Computed values

## crystalline W/amorphous HfSiO4 stack, with 7 O/nm² at the interface
DFT-r2SCAN results
remark: a learned potential made the glass
work function of the parted electrode: 5.389 eV
unrelaxed work of separation: 1.581 J/m²

## crystalline ReTa/amorphous ZrO2 stack, with 7 O/nm² at the interface
DFT-r2SCAN results
remark: a learned potential made the glass
work function of the parted electrode: 5.067 eV
unrelaxed work of separation: 3.480 J/m²

## CdSi3 on amorphous Al2O3
DFT-r2SCAN results
remark: a learned potential made the glass
work function of the parted electrode: 4.378 eV
unrelaxed work of separation: 1.112 J/m²

## crystalline V3Ta/amorphous Al2O3 stack, with 7 O/nm² at the interface
DFT-r2SCAN results
remark: a learned potential made the glass
work function of the parted electrode: 5.007 eV
unrelaxed work of separation: 3.047 J/m²